Computed values

When wurtzite BeTe is calculated with GGA-PBEsol, the elastic modulus C33 is 138.4 GPa and the elastic modulus C44 is 33.27 GPa.
We ran GGA-PBE on WTa3 (space group P4/mmm) and found that its elastic modulus C33 is 310.8 GPa, its elastic modulus C44 is 77.26 GPa, its ν (Hill average) is 0.347, its polycrystalline longitudinal sound velocity is 4.301 km s⁻¹, its v_t (polycrystal) is 2.082 km s⁻¹ and its Θ_D (elastic) is 268.2 K.
We ran PBE+D3(BJ) on Ga4Se3S (space group P3m1) and found that its elastic modulus C33 is 35.66 GPa and its elastic modulus C44 is 10.65 GPa.
We ran PBE+D3(BJ) on 1T-HfSe2 (space group P-3m1) and found that its elastic modulus C33 is 46.12 GPa and its elastic modulus C44 is 14.13 GPa.
When Ti2CTe2 (space group I4/mmm) is calculated with rVV10, the elastic modulus C33 is 36.27 GPa, the elastic modulus C44 is 14.94 GPa and the ν (Hill average) is 0.260.
When MgZnS2 (space group R3m) is calculated with GGA-PBEsol, the elastic modulus C33 is 117.3 GPa, the elastic modulus C44 is 19.15 GPa, the ν (Hill average) is 0.340, the polycrystalline longitudinal sound velocity is 5.688 km s⁻¹, the v_t (polycrystal) is 2.799 km s⁻¹ and the Θ_D (elastic) is 340.0 K.
We ran GGA-PBE on CaY6Li (space group P-6m2) and found that its elastic modulus C33 is 60.16 GPa and its elastic modulus C44 is 9.45 GPa.
When SnSi4Ge5 (space group I-4m2) is calculated with GFN1-xTB (tight binding), the elastic modulus C33 is 105.7 GPa, the elastic modulus C44 is 39.16 GPa, the ν (Hill average) is 0.301, the calculated Vickers hardness (empirical relation) is 5.114 GPa, the polycrystalline longitudinal sound velocity is 5.380 km s⁻¹ and the v_t (polycrystal) is 2.869 km s⁻¹.
When Ti2VC3 (space group I4/mmm) is calculated with GGA-PBEsol, the elastic modulus C33 is 609.5 GPa, the elastic modulus C44 is 186.8 GPa, the free-carrier plasma energy averaged over all directions is 4.450 eV, the intraband plasma frequency ω_p (E ∥ ab) is 4.344 eV, the ω_p ∥ c is 4.654 eV and the direction-averaged resistivity scaling figure of merit (ρ_0λ) is 11.71 10⁻¹⁶ Ω m².
We ran r²SCAN+rVV10 on W3MoTe8 (space group P-6m2) and found that its elastic modulus C33 is 44.05 GPa and its elastic modulus C44 is 18.83 GPa.
We ran r²SCAN on GaAlN2 (space group P4/mmm) and found that its elastic modulus C33 is 409.8 GPa and its elastic modulus C44 is 277.1 GPa.
When Th2AsO2I (space group P4mm) is calculated with GGA-PBEsol, the elastic modulus C33 is 36.23 GPa, the elastic modulus C44 is 45.20 GPa, the ν (Hill average) is 0.108, the polycrystalline longitudinal sound velocity is 3.363 km s⁻¹, the v_t (polycrystal) is 2.228 km s⁻¹ and the Θ_D (elastic) is 263.1 K.